{"formula": "PdSnSb₂", "sg": "R3m", "case": "in the NiSnSb₂ lattice", "xc": "DFT (LDA)", "average nearest-neighbor distance [angstrom]": 2.548, "⟨d_NN⟩ (Pd site, 4-fold coordination) [angstrom]": 2.491}
{"formula": "PdPb₂", "sg": "I4/mcm", "case": "uniaxial [001] strain of +3%, laterally clamped", "xc": "DFT (r2SCAN)", "average nearest-neighbor distance [angstrom]": 3.005, "min. Pb–1NN distance [angstrom]": 3.005, "longest Pb–X distance (X = first-shell neighbor) [angstrom]": 3.807}
{"formula": "BaSrRu₂O₆", "sg": "Imm2", "case": "shear strain of +2.25% between the [001] and [100] directions", "xc": "DFT-PBE", "average nearest-neighbor distance [angstrom]": 2.132, "min. O–1NN distance [angstrom]": 1.998, "longest O–X distance (X = first-shell neighbor) [angstrom]": 2.041}
{"formula": "CaBr2", "sg": "Pnnm", "case": "on the lattice of CaCl2", "xc": "DFT-PBEsol", "average nearest-neighbor distance [angstrom]": 2.771, "⟨d_NN⟩ (Br site, 3-fold coordination) [angstrom]": 2.776}